Calculated properties

compound & theory & result \\
\hline
1L-CdI$_2$/1L-Bi$_2$Te$_2$S & HSE06 with r2SCAN's spin-orbit shift & calculated E$_g$(CdI$_2$) 3.12 eV \\
GaS on BiTeBr & HSE06 with r2SCAN's spin-orbit shift & calculated E$_g$(GaS) 3.30 eV \\